Relaxed structures from a DFT study of interstitial C near the interface of Al2O3 on 4H-SiC(0001)

They can include metastable forms and reference structures, such as a clean host or a free molecule. Learned potentials proposed many of the starting structures, and made any amorphous part.

A periodic cell (Al50C76H4O81Si75, net moment 2 μB), relaxed in r2SCAN:
286
Lattice="11.0974 0 0 -0.4268 11.0892 0 0.2194 0.2714 24.2736" pbc="T T T"
C 8.169 0.774 0.125
C 10.317 3.05 0.225
C 7.311 3.72 0.227
C 4.274 4.41 0.172
C 6.48 6.632 0.232
C 0.43 8.181 0.202
C 5.576 9.607 0.18
C 0.047 0.064 0.293
C 5.166 1.494 0.311
C 3.423 7.48 0.257
C 8.67 8.89 0.255
C 2.578 10.447 0.275
C 2.203 2.308 0.374
C 1.282 5.206 0.371
C 9.452 5.956 0.424
Si 6.476 0.245 0.803
Si 8.6 2.496 0.799
Si 5.601 3.247 0.842
Si 4.734 6.162 0.76
Si 6.884 8.379 0.789
Si 0.45 1.814 0.885
Si 7.725 5.426 0.907
Si 1.695 6.989 0.856
Si 3.913 9.181 0.888
Si 0.863 9.873 0.879
Si 8.991 10.66 0.855
Si 3.483 1.047 0.975
Si 2.629 4.03 0.996
Si 10.695 4.716 1.047
Si 9.906 7.676 0.984
C 6.461 0.284 2.721
C 8.594 2.507 2.728
C 5.595 3.256 2.747
C 4.727 6.212 2.699
C 6.899 8.427 2.709
C 3.465 1.044 2.819
C 0.484 1.789 2.777
C 2.61 4.011 2.842
C 7.726 5.459 2.789
C 1.743 6.954 2.765
C 9.874 7.694 2.837
C 3.88 9.188 2.764
C 0.906 9.911 2.771
C 9.015 10.654 2.752
C 10.71 4.728 2.878
Si 1.749 0.546 3.414
Si 9.863 1.29 3.393
Si 6.885 2.017 3.363
Si 3.905 2.777 3.429
Si 8.99 4.224 3.431
Si 6.011 4.986 3.383
Si 3.039 5.748 3.409
Si 8.153 7.194 3.403
Si 5.178 7.937 3.351
Si 2.178 8.679 3.404
Si 10.292 9.429 3.414
Si 7.309 10.152 3.374
Si 4.336 10.897 3.405
Si 0.903 3.5 3.456
Si 0.054 6.467 3.455
C 1.754 0.555 5.302
C 9.866 1.3 5.291
C 6.878 2.031 5.269
C 3.896 2.777 5.311
C 0.906 3.509 5.331
C 9.002 4.246 5.314
C 6.014 4.999 5.281
C 3.038 5.743 5.302
C 0.053 6.472 5.331
C 8.153 7.212 5.293
C 5.171 7.95 5.262
C 2.183 8.687 5.298
C 10.295 9.438 5.301
C 7.306 10.163 5.273
C 4.321 10.906 5.292
Si 6.455 0.307 5.906
Si 3.464 1.049 5.921
Si 0.475 1.785 5.935
Si 8.577 2.524 5.921
Si 5.608 3.274 5.912
Si 2.615 4.014 5.932
Si 10.715 4.744 5.942
Si 7.724 5.49 5.918
Si 4.746 6.235 5.917
Si 1.76 6.967 5.941
Si 9.862 7.712 5.925
Si 6.874 8.444 5.912
Si 3.893 9.181 5.918
Si 0.905 9.92 5.929
Si 9.008 10.665 5.915
C 6.446 0.314 7.79
C 3.462 1.061 7.803
C 0.48 1.792 7.818
C 8.575 2.534 7.807
C 5.612 3.288 7.796
C 2.614 4.019 7.815
C 10.716 4.752 7.824
C 7.735 5.506 7.798
C 4.747 6.244 7.806
C 1.758 6.969 7.825
C 9.863 7.723 7.802
C 6.87 8.452 7.8
C 3.887 9.194 7.813
C 0.908 9.921 7.814
C 9.006 10.674 7.799
Si 8.142 0.808 8.43
Si 5.176 1.56 8.413
Si 2.191 2.295 8.443
Si 10.284 3.02 8.438
Si 7.317 3.797 8.441
Si 4.325 4.518 8.428
Si 9.438 6.005 8.443
Si 6.458 6.727 8.45
Si 8.575 8.95 8.437
Si 5.597 9.681 8.45
Si 10.721 11.15 8.436
Si 1.329 5.244 8.454
Si 3.464 7.471 8.454
Si 0.471 8.197 8.45
Si 2.608 10.434 8.454
C 8.122 0.812 10.321
C 5.176 1.586 10.281
C 10.271 3.015 10.322
C 7.33 3.827 10.349
C 4.324 4.521 10.317
C 9.455 6.029 10.315
C 6.464 6.729 10.336
C 0.476 8.192 10.345
C 8.568 8.965 10.315
C 10.723 11.144 10.32
C 2.194 2.313 10.356
C 1.327 5.238 10.356
C 3.454 7.476 10.354
C 5.588 9.686 10.35
C 2.605 10.459 10.364
Si 0.473 1.789 10.908
Si 8.552 2.532 10.895
Si 5.629 3.307 10.883
Si 2.623 4.04 10.937
Si 10.691 4.759 10.943
Si 4.762 6.249 10.944
Si 8.99 10.685 10.906
Si 6.41 0.33 10.956
Si 3.49 1.112 10.957
Si 7.785 5.568 11.029
Si 1.746 6.954 10.961
Si 9.848 7.751 10.967
Si 6.867 8.45 10.993
Si 3.882 9.201 10.955
Si 0.898 9.91 10.959
H 0.502 1.74 12.384
H 4.732 6.216 12.433
O 5.639 3.295 12.546
O 10.598 4.718 12.529
O 9.05 10.774 12.543
O 6.186 0.396 12.582
O 3.654 1.235 12.64
O 8.424 2.473 12.555
O 2.774 4.082 12.62
O 1.806 6.909 12.627
O 9.718 7.932 12.621
O 6.891 8.309 12.592
O 3.788 9.32 12.602
O 0.848 9.707 12.602
O 8.005 5.727 12.664
Al 4.23 10.913 13.381
Al 4.091 3.097 13.539
Al 8.082 7.454 13.57
Al 9.532 1.114 13.742
Al 9.358 4.199 13.667
Al 1.914 8.5 13.709
Al 10.099 9.477 13.697
Al 6.902 2.465 13.764
Al 2.486 5.476 13.93
O 10.304 2.685 14.137
O 10.424 11.161 14.43
O 2.609 10.175 14.546
O 7.943 1.099 14.61
O 7.749 3.842 14.585
O 8.641 8.94 14.625
O 5.212 2.265 14.661
O 3.909 4.537 14.717
O 2.763 7.107 14.754
O 0.393 8.77 14.783
O 1.982 1.704 14.917
Al 1.037 11.104 14.867
O 1.222 4.587 14.975
Al 0.674 2.839 15.076
O 9.74 5.323 15.051
O 4.996 10.9 15.093
O 7.579 6.85 15.255
Al 7.904 5.175 15.749
Al 7.087 0.193 15.797
Al 3.735 9.824 15.933
Al 0.096 5.524 16.007
Al 4.749 1.429 16.147
C 5.011 8.362 16.118
Al 8.068 8.415 16.23
Al 4.412 4.441 16.413
Al 2.728 7.115 16.507
O 10.917 2.383 16.643
Al 0.276 8.654 16.602
O 0.573 10.637 16.615
O 0.891 6.95 16.656
O 6.218 4.432 16.774
O 6.372 1.437 16.918
O 2.471 8.869 16.903
O 7.329 10.076 16.89
O 4.663 7.341 16.97
O 3.369 11.246 17.007
O 4.042 2.807 17.098
O 3.103 5.458 17.249
O 9.639 8.503 17.163
O 8.869 5.053 17.318
Al 0.203 0.924 17.555
Al 6.821 2.988 17.703
O 0.3 4.709 17.654
Al 10.008 3.555 17.769
O 7.318 7.438 17.778
Al 1.909 10.425 17.868
O 8.496 2.623 18.113
O 1.788 1.081 18.394
Al 8.664 6.454 18.377
Al 5.706 7.665 18.411
Al 3.274 2.054 18.496
Al 1.842 5.097 18.453
O 9.633 11.202 18.543
O 0.577 9.047 18.591
Al 7.085 10.294 18.678
O 5.511 9.414 18.887
Al 9.879 9.083 18.985
O 10.609 2.597 19.243
O 2.374 3.496 19.194
Al 9.125 1.444 19.405
O 6.153 3.443 19.381
O 9.828 7.236 19.431
O 2.665 10.007 19.383
O 4.591 1.157 19.463
O 7.337 0.78 19.568
O 8.155 9.292 19.62
O 1.678 6.4 19.696
O 5.382 6.4 19.656
Al 4.293 10.441 19.674
O 8.154 5.475 19.781
Al 1.778 8.381 19.818
Al 6.501 5.063 20.014
Al 1.014 2.775 20.096
Al 5.912 2.008 20.445
O 3.4 8.107 20.571
Al 9.441 6.263 20.932
O 10.201 9.683 20.93
O 1.51 1.321 21.046
O 9.608 1.138 21.201
O 0.69 4.129 21.183
Al 4.398 6.882 21.171
Al 1.497 5.771 21.434
Al 8.514 9.169 21.409
O 4.518 10.304 21.436
Al 11.145 0.24 21.489
O 1.363 9.031 21.51
O 4.425 2.519 21.608
O 3.406 5.436 21.627
O 11.018 6.809 21.746
O 8.287 7.377 21.711
O 7.205 2.318 21.796
O 6.474 5.116 21.833
O 5.742 7.873 21.889
O 9.261 4.658 22.026
Al 3.02 9.311 22.018
O 7.275 10.346 21.98
Al 2.981 1.413 22.113
Al 8.259 0.928 22.387
Al 7.675 3.923 22.544
Al -0.004 8.485 22.532
Al 5.761 9.594 22.495
Al 3.935 4.024 22.62
Al 6.902 6.768 22.586
Al 10.852 4.153 22.729
O 2.744 10.928 23.021
O 0.374 0.338 23.143
O 3.509 7.985 23.086
O 9.371 9.129 23.112
O 2.598 2.788 23.171
O 1.221 5.221 23.219
H 5.363 1.759 23.491
H 9.724 6.268 23.61

A periodic cell (Al50C76H4O81Si75), relaxed in r2SCAN:
286
Lattice="11.0974 0 0 -0.4268 11.0892 0 0.2194 0.2714 24.2736" pbc="T T T"
C 8.163 0.779 0.126
C 10.311 3.058 0.216
C 7.303 3.732 0.219
C 4.268 4.42 0.174
C 6.47 6.64 0.228
C 0.42 8.189 0.204
C 5.569 9.611 0.185
C 0.038 0.071 0.297
C 5.161 1.498 0.313
C 3.411 7.488 0.273
C 8.658 8.895 0.27
C 2.567 10.457 0.294
C 2.198 2.317 0.375
C 1.272 5.215 0.361
C 9.445 5.963 0.423
Si 6.471 0.248 0.806
Si 8.593 2.503 0.792
Si 5.596 3.253 0.84
Si 4.727 6.17 0.765
Si 6.874 8.383 0.795
Si 0.444 1.821 0.882
Si 7.718 5.434 0.903
Si 1.686 6.994 0.861
Si 3.907 9.187 0.898
Si 0.855 9.878 0.888
Si 8.983 10.666 0.862
Si 3.478 1.054 0.982
Si 2.623 4.037 0.994
Si 10.689 4.721 1.043
Si 9.899 7.68 0.989
C 6.462 0.281 2.724
C 8.593 2.506 2.725
C 5.596 3.253 2.747
C 4.729 6.21 2.703
C 6.898 8.423 2.714
C 3.467 1.044 2.824
C 0.485 1.788 2.775
C 2.611 4.011 2.84
C 7.726 5.457 2.788
C 1.743 6.95 2.768
C 9.874 7.69 2.841
C 3.882 9.186 2.772
C 0.905 9.909 2.777
C 9.014 10.652 2.758
C 10.711 4.725 2.874
Si 1.751 0.544 3.414
Si 9.864 1.288 3.392
Si 6.887 2.013 3.364
Si 3.908 2.775 3.43
Si 8.991 4.22 3.429
Si 6.013 4.981 3.385
Si 3.042 5.744 3.41
Si 8.154 7.189 3.406
Si 5.18 7.932 3.357
Si 2.181 8.675 3.406
Si 10.292 9.425 3.417
Si 7.309 10.147 3.378
Si 4.338 10.894 3.409
Si 0.905 3.497 3.454
Si 0.055 6.462 3.455
C 1.764 0.545 5.301
C 9.874 1.29 5.29
C 6.885 2.017 5.274
C 3.905 2.766 5.312
C 0.917 3.499 5.327
C 9.011 4.234 5.313
C 6.023 4.983 5.284
C 3.05 5.729 5.302
C 0.063 6.46 5.33
C 8.161 7.198 5.297
C 5.181 7.935 5.269
C 2.194 8.674 5.298
C 10.302 9.427 5.302
C 7.312 10.149 5.278
C 4.329 10.893 5.296
Si 6.463 0.291 5.914
Si 3.475 1.037 5.923
Si 0.486 1.775 5.93
Si 8.585 2.511 5.923
Si 5.616 3.258 5.918
Si 2.627 4.001 5.934
Si 10.726 4.73 5.939
Si 7.732 5.474 5.92
Si 4.757 6.218 5.924
Si 1.773 6.951 5.938
Si 9.871 7.698 5.922
Si 6.883 8.429 5.919
Si 3.906 9.166 5.92
Si 0.917 9.907 5.923
Si 9.017 10.654 5.914
C 6.458 0.287 7.801
C 3.481 1.041 7.805
C 0.497 1.776 7.811
C 8.586 2.514 7.809
C 5.624 3.262 7.806
C 2.633 3.998 7.818
C 10.735 4.73 7.819
C 7.748 5.479 7.8
C 4.765 6.218 7.816
C 1.782 6.943 7.818
C 9.881 7.702 7.796
C 6.888 8.429 7.809
C 3.91 9.168 7.817
C 0.93 9.901 7.803
C 9.021 10.658 7.797
Si 8.152 0.788 8.433
Si 5.193 1.534 8.431
Si 2.21 2.274 8.445
Si 10.299 2.999 8.434
Si 4.343 4.491 8.444
Si 9.456 5.979 8.431
Si 0.497 8.171 8.43
Si 8.597 8.93 8.433
Si 2.634 10.409 8.444
Si 10.744 11.133 8.416
Si 7.325 3.769 8.45
Si 1.349 5.221 8.454
Si 6.478 6.701 8.457
Si 3.485 7.446 8.457
Si 5.617 9.653 8.47
C 8.131 0.787 10.324
C 5.197 1.545 10.305
C 10.289 2.989 10.315
C 4.346 4.486 10.34
C 9.477 5.995 10.296
C 6.495 6.691 10.348
C 0.518 8.16 10.311
C 8.606 8.945 10.31
C 2.643 10.422 10.349
C 10.759 11.123 10.291
C 2.221 2.283 10.355
C 7.335 3.787 10.364
C 1.353 5.208 10.358
C 3.483 7.442 10.358
C 5.617 9.639 10.388
Si 0.497 1.767 10.895
Si 8.571 2.504 10.9
Si 5.635 3.263 10.939
Si 10.717 4.732 10.937
Si 9.898 7.718 10.932
Si 0.937 9.881 10.897
Si 9.025 10.678 10.874
Si 6.426 0.288 10.991
Si 3.508 1.067 10.962
Si 2.643 4.006 10.956
Si 7.816 5.516 11.009
Si 4.787 6.214 10.953
Si 1.777 6.921 10.964
Si 6.926 8.405 11.007
Si 3.902 9.162 10.976
H 0.526 1.731 12.368
H 4.758 6.193 12.445
O 10.618 4.701 12.52
O 0.922 9.69 12.545
O 9.14 10.842 12.495
O 6.199 0.322 12.623
O 3.641 1.155 12.642
O 8.446 2.467 12.561
O 5.61 3.203 12.606
O 2.776 4.034 12.638
O 1.866 6.888 12.632
O 9.852 7.863 12.567
O 7.031 8.202 12.602
O 3.756 9.265 12.636
O 8.066 5.609 12.662
Al 10.387 9.592 13.54
Al 4.259 10.86 13.496
Al 3.986 2.916 13.604
Al 9.337 4.195 13.634
Al 8.214 7.254 13.563
Al 9.6 1.145 13.73
Al 2.042 8.517 13.681
Al 6.913 2.394 13.796
Al 2.554 5.472 13.93
O 10.33 2.728 14.135
O 11.068 0.198 14.295
C 8.7 9.04 14.349
O 8.007 1.106 14.63
O 5.164 1.996 14.643
O 7.734 3.814 14.599
O 2.721 10.225 14.61
O 3.93 4.442 14.737
O 2.886 7.142 14.742
O 0.485 8.793 14.746
O 2.127 1.856 14.871
Al 1.185 11.235 14.914
Al 0.715 2.895 15.042
O 1.242 4.644 14.958
O 9.714 5.363 15.009
O 7.69 9.558 14.982
O 5.127 10.562 15.194
O 7.536 6.833 15.302
Al 7.881 5.146 15.762
Al 6.82 11.078 15.76
Al 0.088 5.566 15.966
Al 3.815 9.665 16.106
Al 4.846 1.342 16.244
Al 4.446 4.412 16.419
Al 7.849 8.345 16.4
Al 2.803 7.21 16.5
O 10.954 2.424 16.608
O 0.93 6.953 16.625
Al 0.305 8.669 16.563
O 0.57 10.772 16.602
O 6.247 4.412 16.773
O 2.281 8.939 16.842
O 6.479 1.395 16.897
O 4.502 8.054 16.887
O 4.117 2.776 17.126
O 9.57 8.524 17.053
O 3.461 11.166 17.07
O 7.19 10.018 17.155
O 8.886 5.068 17.31
O 3.237 5.566 17.26
Al 0.215 1.021 17.615
O 0.331 4.738 17.621
Al 6.848 2.952 17.706
Al 10.041 3.583 17.743
O 7.181 7.385 17.821
Al 1.882 10.479 17.85
O 8.532 2.66 18.151
Al 5.523 7.784 18.321
O 1.843 1.142 18.393
Al 1.871 5.178 18.404
Al 8.593 6.439 18.384
Al 3.308 2.123 18.546
O 0.503 9.076 18.572
O 9.648 11.213 18.556
Al 9.816 9.138 18.936
Al 6.988 10.329 18.855
O 5.449 9.447 19.06
O 10.687 2.557 19.174
O 2.397 3.572 19.182
Al 9.138 1.461 19.413
O 6.133 3.462 19.369
O 9.761 7.266 19.391
O 2.598 10.02 19.371
O 4.576 1.184 19.506
O 7.325 0.856 19.636
O 5.289 6.444 19.584
O 1.658 6.443 19.672
O 8.135 9.313 19.661
Al 4.202 10.475 19.732
O 8.1 5.485 19.787
Al 1.709 8.429 19.826
Al 6.428 5.111 19.975
Al 1.046 2.817 20.088
Al 5.919 2.045 20.467
O 3.328 8.144 20.604
Al 9.409 6.298 20.917
O 10.175 9.717 20.954
O 1.517 1.358 21.05
Al 4.363 6.915 21.127
O 9.611 1.187 21.202
O 0.662 4.159 21.163
Al 1.476 5.802 21.415
Al 8.501 9.188 21.433
Al 11.146 0.266 21.49
O 1.322 9.097 21.523
O 4.455 10.342 21.487
O 4.42 2.557 21.619
O 3.381 5.467 21.618
O 10.999 6.85 21.712
O 8.26 7.395 21.717
O 7.194 2.354 21.82
O 6.425 5.146 21.809
O 5.703 7.893 21.875
O 9.242 4.691 22.015
O 7.249 10.373 21.98
Al 2.983 1.439 22.131
Al 2.974 9.327 22.062
Al 8.252 0.957 22.387
Al 7.651 3.965 22.531
Al -0.034 8.52 22.533
Al 5.731 9.613 22.496
Al 3.927 4.061 22.62
Al 6.862 6.79 22.575
Al 10.832 4.174 22.72
O 2.7 10.957 23.049
O 0.344 0.346 23.146
O 3.485 8.005 23.11
O 9.348 9.136 23.127
O 2.586 2.818 23.174
O 1.194 5.252 23.206
H 5.359 1.764 23.493
H 9.716 6.279 23.609

A periodic cell (Al50C76H4O81Si75), relaxed in r2SCAN:
286
Lattice="11.0974 0 0 -0.4268 11.0892 0 0.2194 0.2714 24.2736" pbc="T T T"
C 8.164 0.783 0.125
C 10.312 3.069 0.202
C 7.305 3.74 0.201
C 4.273 4.427 0.168
C 6.477 6.648 0.208
C 0.424 8.189 0.213
C 8.666 8.899 0.237
C 5.568 9.618 0.176
C 0.043 0.073 0.297
C 5.165 1.504 0.319
C 3.41 7.505 0.285
C 2.574 10.463 0.292
C 2.202 2.322 0.376
C 1.279 5.221 0.364
C 9.447 5.966 0.419
Si 6.474 0.251 0.805
Si 8.594 2.509 0.781
Si 5.601 3.26 0.834
Si 4.731 6.18 0.754
Si 6.88 8.391 0.779
Si 8.986 10.666 0.849
Si 0.446 1.828 0.872
Si 7.719 5.439 0.893
Si 1.691 6.999 0.872
Si 3.911 9.195 0.905
Si 0.862 9.882 0.888
Si 3.482 1.059 0.984
Si 2.629 4.043 0.993
Si 10.693 4.724 1.039
Si 9.898 7.687 0.984
C 6.466 0.28 2.732
C 8.596 2.508 2.724
C 5.602 3.256 2.749
C 4.736 6.213 2.705
C 6.902 8.425 2.713
C 3.472 1.044 2.83
C 0.487 1.788 2.773
C 2.617 4.013 2.844
C 7.728 5.459 2.787
C 1.747 6.951 2.782
C 9.875 7.691 2.843
C 3.89 9.189 2.784
C 0.912 9.908 2.782
C 9.017 10.649 2.756
C 10.714 4.726 2.876
Si 1.755 0.544 3.415
Si 9.866 1.286 3.39
Si 6.89 2.012 3.366
Si 3.913 2.775 3.433
Si 8.992 4.221 3.43
Si 6.017 4.982 3.389
Si 3.051 5.745 3.417
Si 8.155 7.19 3.409
Si 5.186 7.933 3.364
Si 2.188 8.676 3.415
Si 10.296 9.426 3.419
Si 7.313 10.145 3.383
Si 4.343 10.895 3.42
Si 0.91 3.497 3.453
Si 0.058 6.463 3.459
C 1.769 0.541 5.306
C 9.877 1.284 5.297
C 6.887 2.011 5.283
C 3.911 2.761 5.319
C 0.922 3.495 5.331
C 9.011 4.232 5.324
C 6.028 4.98 5.297
C 3.062 5.727 5.317
C 0.066 6.458 5.338
C 8.164 7.195 5.309
C 5.188 7.932 5.287
C 2.202 8.673 5.312
C 10.307 9.424 5.312
C 7.316 10.143 5.294
C 4.335 10.89 5.313
Si 6.467 0.285 5.931
Si 3.479 1.033 5.933
Si 0.491 1.768 5.933
Si 8.586 2.504 5.927
Si 5.62 3.252 5.927
Si 2.634 3.996 5.94
Si 10.73 4.726 5.94
Si 7.733 5.474 5.938
Si 4.769 6.215 5.946
Si 1.779 6.949 5.944
Si 9.875 7.696 5.933
Si 6.889 8.424 5.938
Si 3.913 9.163 5.939
Si 0.922 9.905 5.932
Si 9.02 10.648 5.929
C 6.462 0.277 7.829
C 3.484 1.033 7.822
C 0.503 1.763 7.815
C 8.587 2.501 7.816
C 5.628 3.254 7.819
C 2.644 3.989 7.827
C 10.742 4.719 7.82
C 7.748 5.479 7.833
C 1.788 6.937 7.825
C 9.883 7.695 7.814
C 6.895 8.423 7.843
C 3.917 9.162 7.847
C 0.933 9.895 7.817
C 9.023 10.645 7.823
C 4.783 6.215 7.854
Si 5.195 1.527 8.448
Si 10.302 2.982 8.426
Si 9.467 5.966 8.438
Si 0.504 8.164 8.439
Si 10.746 11.123 8.434
Si 8.156 0.776 8.46
Si 2.212 2.267 8.456
Si 7.33 3.757 8.459
Si 4.352 4.484 8.464
Si 1.359 5.211 8.453
Si 6.491 6.712 8.521
Si 3.489 7.435 8.477
Si 8.598 8.917 8.468
Si 5.626 9.64 8.505
Si 2.634 10.403 8.466
C 5.195 1.539 10.327
C 10.289 2.96 10.296
C 1.367 5.194 10.348
C 9.496 5.969 10.302
C 0.522 8.148 10.32
C 10.755 11.109 10.314
C 8.132 0.764 10.366
C 2.216 2.275 10.372
C 7.342 3.772 10.368
C 4.359 4.479 10.366
C 3.484 7.425 10.377
C 8.613 8.919 10.367
C 5.624 9.62 10.441
C 2.635 10.415 10.38
C 6.52 6.715 10.479
Si 0.491 1.754 10.909
Si 8.579 2.49 10.912
Si 10.743 4.69 10.91
Si 9.916 7.68 10.936
Si 0.923 9.865 10.935
Si 9.033 10.652 10.913
Si 6.408 0.277 11.025
Si 3.502 1.068 10.982
Si 5.647 3.255 10.955
Si 2.647 3.997 10.976
Si 7.845 5.482 11.024
Si 4.782 6.205 11.007
Si 1.773 6.903 10.973
Si 3.89 9.142 10.991
Si 6.952 8.443 11.152
H 0.485 1.711 12.386
O 10.7 4.569 12.484
H 4.717 6.183 12.495
O 9.115 10.719 12.546
O 6.121 0.266 12.644
O 8.473 2.469 12.574
O 5.644 3.207 12.625
O 1.813 6.859 12.635
O 9.893 7.777 12.583
O 3.725 9.22 12.64
O 0.849 9.654 12.58
O 3.627 1.171 12.669
O 2.778 4.022 12.657
O 8.159 5.498 12.654
O 7.102 8.289 12.862
Al 4.124 10.817 13.467
Al 4.044 2.946 13.625
Al 9.38 4.158 13.6
Al 10.269 9.469 13.587
Al 1.946 8.46 13.718
Al 9.569 1.106 13.762
Al 8.733 6.879 13.774
Al 6.924 2.41 13.87
Al 2.479 5.431 13.969
C 7.335 9.052 14.107
O 10.314 2.691 14.187
O 10.49 11.145 14.383
O 8.8 8.724 14.48
O 7.951 1.055 14.591
O 2.609 10.152 14.588
O 5.229 2.086 14.717
O 7.824 3.79 14.658
O 9.872 5.669 14.653
O 2.808 7.096 14.749
O 3.901 4.439 14.757
O 0.392 8.71 14.772
O 2.026 1.76 14.871
Al 1.077 11.159 14.93
O 1.188 4.604 15.028
Al 0.7 2.865 15.094
O 4.986 10.596 15.12
Al 6.804 10.603 15.067
O 7.601 6.637 15.2
Al 7.676 5.046 15.87
Al -0.029 5.572 15.999
Al 7.819 8.277 16.064
Al 3.741 9.643 16.087
Al 4.925 1.286 16.277
Al 4.398 4.364 16.445
Al 2.779 7.177 16.508
O 10.931 2.422 16.638
Al 0.268 8.592 16.604
O 0.515 10.737 16.62
O 0.916 6.899 16.67
O 7.309 9.995 16.718
O 6.232 4.378 16.82
O 4.458 8.042 16.82
O 2.227 8.905 16.83
O 3.418 11.143 17.042
O 4.058 2.743 17.1
O 9.102 5.169 17.073
O 9.539 8.256 17.073
O 6.405 1.372 17.154
O 3.244 5.547 17.275
Al 0.191 1.01 17.62
O 7.179 7.378 17.619
O 0.357 4.711 17.672
Al 6.824 2.906 17.822
Al 10.072 3.597 17.782
Al 1.853 10.452 17.849
O 8.537 2.79 18.213
Al 8.776 6.69 18.161
Al 5.585 7.84 18.193
O 1.818 1.104 18.403
Al 1.885 5.159 18.419
Al 3.285 2.092 18.529
Al 7.036 10.478 18.458
O 9.567 11.234 18.5
O 0.484 9.12 18.566
O 5.492 9.566 18.804
Al 9.8 9.223 18.976
O 10.701 2.525 19.193
O 2.408 3.549 19.194
O 2.645 9.966 19.331
Al 9.121 1.496 19.436
O 6.136 3.525 19.417
O 9.81 7.387 19.423
O 4.558 1.203 19.513
O 5.35 6.52 19.512
O 8.052 9.394 19.495
O 7.355 0.89 19.586
O 8.199 5.582 19.558
Al 4.255 10.491 19.646
O 1.652 6.441 19.663
Al 1.689 8.429 19.82
Al 6.54 5.206 19.88
Al 1.054 2.814 20.103
Al 5.909 2.072 20.467
O 3.274 8.101 20.644
Al 9.405 6.335 20.83
O 10.105 9.784 20.86
Al 4.395 6.903 21.042
O 1.523 1.356 21.062
O 9.616 1.218 21.223
O 0.678 4.169 21.163
Al 8.436 9.223 21.3
Al 1.496 5.815 21.407
O 4.456 10.309 21.415
Al 11.141 0.274 21.494
O 1.275 9.15 21.511
O 4.429 2.558 21.632
O 3.411 5.467 21.59
O 8.235 7.432 21.625
O 6.504 5.199 21.726
O 11.002 6.846 21.711
O 7.191 2.361 21.817
O 5.68 7.896 21.864
O 9.236 4.717 21.96
Al 2.961 9.326 22.036
O 7.233 10.384 21.962
Al 2.999 1.437 22.125
Al 8.242 0.961 22.38
Al 7.655 3.985 22.497
Al 6.876 6.818 22.542
Al 5.712 9.62 22.473
Al 3.923 4.064 22.609
Al -0.039 8.495 22.552
Al 10.823 4.214 22.699
O 2.743 10.958 23.046
O 0.359 0.312 23.148
O 3.468 8.051 23.138
O 9.344 9.121 23.082
O 2.594 2.814 23.176
O 1.213 5.264 23.206
H 5.363 1.768 23.499
H 9.713 6.283 23.603
